When substitutional Al on the Sn site (Al_Sn) in rutile SnO2 (lowest-energy configuration for each charge state) is calculated with HSE06 (remark: the supercell may bias an open shell's anisotropy; not checked against measurements), the CTL (0/-1) referenced to the valence band edge, cell volume changed hydrostatically by -1.5% is 0.742 eV, the CTL (0/-1) referenced to the valence band edge, cell volume changed hydrostatically by +1.5% is 0.765 eV, the defect level E(0/-1) − E_v, (001) biaxial strain of -2% is 0.756 eV, the defect level E(0/-1) − E_v, (001) biaxial strain of +2% is 0.760 eV, the (0/-1) charge transition level above the VBM at -1% strain under uniaxial stress along [100], most favorable defect orientation is 0.756 eV and the (0/-1) charge transition level above the VBM at +1% strain under uniaxial stress along [100], most favorable defect orientation is 0.756 eV. We ran HSE06 on substitutional Sb on the La site (Sb_La) in hexagonal La2O3 (space group P-3m1) (lowest-energy configuration for each charge state) (remark: not checked against measurements) and found that its CTL (+2/0) referenced to the valence band edge, cell volume changed hydrostatically by -1.5% is 2.463 eV, its CTL (+2/0) referenced to the valence band edge, cell volume changed hydrostatically by +1.5% is 2.487 eV, its defect level E(+2/0) − E_v, (001) biaxial strain of -2% is 2.545 eV, its defect level E(+2/0) − E_v, (001) biaxial strain of +2% is 2.334 eV, its (+2/0) charge transition level above the VBM at -1% strain under uniaxial stress along [100], most favorable defect orientation is 2.453 eV and its (+2/0) charge transition level above the VBM at +1% strain under uniaxial stress along [100], most favorable defect orientation is 2.458 eV. We ran HSE06 on Pd on Ga's site in beta-Ga2O3 (space group C2/m) (in its lowest form at each charge) (remark: the supercell may bias an open shell's anisotropy; not checked against measurements) and found that its CTL (+1/0) referenced to the valence band edge, cell volume changed hydrostatically by -1.5% is 2.464 eV, its CTL (+1/0) referenced to the valence band edge, cell volume changed hydrostatically by +1.5% is 2.361 eV, its defect level E(+1/0) − E_v, (001) biaxial strain of -2% is 2.525 eV, its defect level E(+1/0) − E_v, (001) biaxial strain of +2% is 2.203 eV, its Fermi level above E_V at which the stable charge state changes between +1 and 0, at -1% strain under uniaxial stress along [100] is 2.411 eV and its Fermi level above E_V at which the stable charge state changes between +1 and 0, at +1% strain under uniaxial stress along [100] is 2.408 eV. When substitutional Li on the Mg site (Li_Mg) in MgO (lowest-energy configuration for each charge state) is calculated with HSE06 (remark: the supercell may bias an open shell's anisotropy; not checked against measurements), the CTL (0/-1) referenced to the valence band edge, cell volume changed hydrostatically by -1.5% is 0.377 eV, the CTL (0/-1) referenced to the valence band edge, cell volume changed hydrostatically by +1.5% is 0.379 eV, the E_v-referenced 0/-1 charge-state transition energy at -2% biaxial strain in the (001) plane, most favourable orientation is 0.331 eV, the E_v-referenced 0/-1 charge-state transition energy at +2% biaxial strain in the (001) plane, most favourable orientation is 0.358 eV, the (0/-1) charge transition level above the VBM at -1% strain under uniaxial stress along [110], most favorable defect orientation is 0.348 eV and the (0/-1) charge transition level above the VBM at +1% strain under uniaxial stress along [110], most favorable defect orientation is 0.342 eV. We ran HSE06 on substitutional Ga on the Ge site (Ga_Ge) in tetragonal GeO2 (lowest-energy configuration for each charge state) (remark: the supercell may bias an open shell's anisotropy; not checked against measurements) and found that its CTL (0/-1) referenced to the valence band edge, cell volume changed hydrostatically by -1.5% is 0.221 eV, its CTL (0/-1) referenced to the valence band edge, cell volume changed hydrostatically by +1.5% is 0.257 eV, its defect level E(0/-1) − E_v, (001) biaxial strain of -2% is 0.217 eV, its defect level E(0/-1) − E_v, (001) biaxial strain of +2% is 0.280 eV, its Fermi level above E_V at which the stable charge state changes between 0 and -1, at -1% strain under uniaxial stress along [100] is 0.241 eV and its Fermi level above E_V at which the stable charge state changes between 0 and -1, at +1% strain under uniaxial stress along [100] is 0.249 eV. We ran HSE06 on C on O's site next to interstitial H in alpha-quartz SiO2 (space group P3221) (in its lowest form at each charge) (remark: the supercell may bias an open shell's anisotropy; not checked against measurements) and found that its CTL (0/-1) referenced to the valence band edge, cell volume changed hydrostatically by -1.5% is 5.142 eV, its CTL (0/-1) referenced to the valence band edge, cell volume changed hydrostatically by +1.5% is 5.119 eV, its defect level E(0/-1) − E_v, (001) biaxial strain of -2% is 5.177 eV, its defect level E(0/-1) − E_v, (001) biaxial strain of +2% is 5.061 eV, its (0/-1) charge transition level above the VBM at -1% strain under uniaxial stress along [100], most favorable defect orientation is 5.150 eV and its (0/-1) charge transition level above the VBM at +1% strain under uniaxial stress along [100], most favorable defect orientation is 5.110 eV. When a complex of substitutional C on the O site and an O monovacancy (C_O–V_O) in corundum (Al2O3) (lowest-energy configuration for each charge state) is calculated with HSE06 (remark: the supercell may bias an open shell's anisotropy; its two charges lie on unlike sites or axes; not checked against measurements), the CTL (+1/0) referenced to the valence band edge, cell volume changed hydrostatically by -1.5% is 4.009 eV, the CTL (+1/0) referenced to the valence band edge, cell volume changed hydrostatically by +1.5% is 3.990 eV, the defect level E(+1/0) − E_v, (001) biaxial strain of -2% is 3.659 eV, the defect level E(+1/0) − E_v, (001) biaxial strain of +2% is 4.059 eV, the (+1/0) charge transition level above the VBM at -1% strain under uniaxial stress along [100], most favorable defect orientation is 3.897 eV and the (+1/0) charge transition level above the VBM at +1% strain under uniaxial stress along [100], most favorable defect orientation is 3.961 eV. When a complex of an interstitial H atom and the O self-interstitial (H_i–O_i) in monoclinic InGaZnO4 (space group P2/m) (cation-ordered structure, lowest-energy configuration for each charge state) is calculated with HSE06 (remark: not checked against measurements), the CTL (+1/-1) referenced to the valence band edge, cell volume changed hydrostatically by -1.5% is 1.997 eV, the CTL (+1/-1) referenced to the valence band edge, cell volume changed hydrostatically by +1.5% is 2.038 eV, the defect level E(+1/-1) − E_v, (001) biaxial strain of +2% is 1.763 eV, the Fermi level above E_V at which the stable charge state changes between +1 and -1, at -1% strain under uniaxial stress along [100] is 2.035 eV and the Fermi level above E_V at which the stable charge state changes between +1 and -1, at +1% strain under uniaxial stress along [100] is 2.006 eV. When a complex of substitutional Mg on the Al site and substitutional Si on the Al site (Mg_Al–Si_Al) in AlN (lowest-energy configuration for each charge state) is calculated with HSE06 (remark: not checked against measurements), the CTL (+1/0) referenced to the valence band edge, cell volume changed hydrostatically by -1.5% is 0.224 eV, the CTL (+1/0) referenced to the valence band edge, cell volume changed hydrostatically by +1.5% is 0.253 eV, the defect level E(+1/0) − E_v, (001) biaxial strain of -2% is 0.278 eV, the defect level E(+1/0) − E_v, (001) biaxial strain of +2% is 0.183 eV, the (+1/0) charge transition level above the VBM at -1% strain under uniaxial stress along [100], most favorable defect orientation is 0.251 eV and the (+1/0) charge transition level above the VBM at +1% strain under uniaxial stress along [100], most favorable defect orientation is 0.226 eV. When a complex of substitutional N on the P site and a P monovacancy (N_P–V_P) in GaP (lowest-energy configuration for each charge state) is calculated with HSE06 (remark: not checked against measurements), the CTL (+1/-1) referenced to the valence band edge, cell volume changed hydrostatically by -1.5% is 1.065 eV, the CTL (+1/-1) referenced to the valence band edge, cell volume changed hydrostatically by +1.5% is 1.176 eV, the E_v-referenced +1/-1 charge-state transition energy at -2% biaxial strain in the (001) plane, most favourable orientation is 0.814 eV, the E_v-referenced +1/-1 charge-state transition energy at +2% biaxial strain in the (001) plane, most favourable orientation is 1.032 eV, the (+1/-1) charge transition level above the VBM at -1% strain under uniaxial stress along [110], most favorable defect orientation is 1.033 eV and the (+1/-1) charge transition level above the VBM at +1% strain under uniaxial stress along [110], most favorable defect orientation is 1.106 eV. We ran HSE06 on N on O's site in HfZrO4 (space group Pc) (an ordered alloy, in its lowest form at each charge) (remark: the supercell may bias an open shell's anisotropy; not checked against measurements) and found that its CTL (+2/+1) referenced to the valence band edge, cell volume changed hydrostatically by -1.5% is 1.737 eV, its CTL (+2/+1) referenced to the valence band edge, cell volume changed hydrostatically by +1.5% is 1.798 eV, its defect level E(+2/+1) − E_v, (001) biaxial strain of -2% is 1.685 eV, its defect level E(+2/+1) − E_v, (001) biaxial strain of +2% is 1.844 eV, its Fermi level above E_V at which the stable charge state changes between +2 and +1, at -1% strain under uniaxial stress along [100] is 1.721 eV and its Fermi level above E_V at which the stable charge state changes between +2 and +1, at +1% strain under uniaxial stress along [100] is 1.807 eV. When substitutional Mn on the Si site (Mn_Si) in beta-Si3N4 (lowest-energy configuration for each charge state) is calculated with HSE06 (remark: the supercell may bias an open shell's anisotropy; not checked against measurements), the CTL (0/-1) referenced to the valence band edge, cell volume changed hydrostatically by -1.5% is 1.601 eV, the CTL (0/-1) referenced to the valence band edge, cell volume changed hydrostatically by +1.5% is 1.441 eV, the defect level E(0/-1) − E_v, (001) biaxial strain of -2% is 1.790 eV, the (0/-1) charge transition level above the VBM at -1% strain under uniaxial stress along [100], most favorable defect orientation is 1.508 eV and the (0/-1) charge transition level above the VBM at +1% strain under uniaxial stress along [100], most favorable defect orientation is 1.456 eV. When a complex of substitutional C on the B site and an interstitial H atom (C_B–H_i) in c-BN (lowest-energy configuration for each charge state) is calculated with HSE06 (remark: not checked against measurements), the CTL (+1/0) referenced to the valence band edge, cell volume changed hydrostatically by -1.5% is 2.650 eV, the CTL (+1/0) referenced to the valence band edge, cell volume changed hydrostatically by +1.5% is 2.605 eV, the E_v-referenced +1/0 charge-state transition energy at -2% biaxial strain in the (001) plane, most favourable orientation is 2.557 eV, the E_v-referenced +1/0 charge-state transition energy at +2% biaxial strain in the (001) plane, most favourable orientation is 2.388 eV, the (+1/0) charge transition level above the VBM at -1% strain under uniaxial stress along [110], most favorable defect orientation is 2.558 eV and the (+1/0) charge transition level above the VBM at +1% strain under uniaxial stress along [110], most favorable defect orientation is 2.538 eV. When an interstitial F atom (F_i) in Ge (lowest-energy configuration for each charge state) is calculated with HSE06, the CTL (+1/-1) referenced to the valence band edge, cell volume changed hydrostatically by -1.5% is 0.110 eV, the CTL (+1/-1) referenced to the valence band edge, cell volume changed hydrostatically by +1.5% is 0.194 eV, the E_v-referenced +1/-1 charge-state transition energy at +2% biaxial strain in the (001) plane, most favourable orientation is 0.050 eV, the (+1/-1) charge transition level above the VBM at -1% strain under uniaxial stress along [110], most favorable defect orientation is 0.086 eV and the (+1/-1) charge transition level above the VBM at +1% strain under uniaxial stress along [110], most favorable defect orientation is 0.146 eV. We ran HSE06 on a complex of substitutional Cl on the O site and an O monovacancy (Cl_O–V_O) in monoclinic ZrO2 (lowest-energy configuration for each charge state) (remark: the supercell may bias an open shell's anisotropy; its two charges lie on unlike sites or axes; not checked against measurements) and found that its CTL (+2/+1) referenced to the valence band edge, cell volume changed hydrostatically by -1.5% is 4.265 eV, its CTL (+2/+1) referenced to the valence band edge, cell volume changed hydrostatically by +1.5% is 4.058 eV, its defect level E(+2/+1) − E_v, (001) biaxial strain of +2% is 4.343 eV, its Fermi level above E_V at which the stable charge state changes between +2 and +1, at -1% strain under uniaxial stress along [100] is 4.228 eV and its Fermi level above E_V at which the stable charge state changes between +2 and +1, at +1% strain under uniaxial stress along [100] is 4.056 eV. We ran HSE06 on interstitial Hf in monoclinic HfO2 (space group P21/c) (in its lowest form at each charge) (remark: a doubtful state; the supercell may bias an open shell's anisotropy; not checked against measurements) and found that its CTL (+4/+3) referenced to the valence band edge, cell volume changed hydrostatically by -1.5% is 3.225 eV, its CTL (+4/+3) referenced to the valence band edge, cell volume changed hydrostatically by +1.5% is 3.327 eV, its defect level E(+4/+3) − E_v, (001) biaxial strain of -2% is 3.315 eV, its defect level E(+4/+3) − E_v, (001) biaxial strain of +2% is 3.299 eV, its Fermi level above E_V at which the stable charge state changes between +4 and +3, at -1% strain under uniaxial stress along [100] is 3.276 eV and its Fermi level above E_V at which the stable charge state changes between +4 and +3, at +1% strain under uniaxial stress along [100] is 3.252 eV.